DFT results

Within DFT (r2SCAN), Sc4PtZn3 (Pmmm) is found to have a reflectance at a wavelength of 450 nm of 42 %, a reflectance at a wavelength of 550 nm of 48 %, a reflectance at a wavelength of 633 nm of 51 % and a reflectance at a wavelength of 650 nm of 51 %.

Mg1 Pd4 Ti1 Zn2 (P4/mmm, #123) was studied in DFT (r2SCAN), where its reflectance at a wavelength of 450 nm equals 49 %, its reflectance at a wavelength of 550 nm equals 59 %, its reflectance at a wavelength of 633 nm equals 53 % and its reflectance at a wavelength of 650 nm equals 53 %.

Within DFT (r2SCAN), Ca1 Cu1 Ga4 Ni2 (R-3m, #166) is found to have a reflectance at a wavelength of 450 nm of 44 %, a reflectance at a wavelength of 550 nm of 50 %, a reflectance at a wavelength of 633 nm of 49 % and a reflectance at a wavelength of 650 nm of 51 %.

Y3ZrSb5 (P63/mcm) was studied in r2SCAN+rVV10, where its reflectance at a wavelength of 450 nm equals 50 %, its reflectance at a wavelength of 550 nm equals 55 %, its reflectance at a wavelength of 633 nm equals 55 % and its reflectance at a wavelength of 650 nm equals 55 %.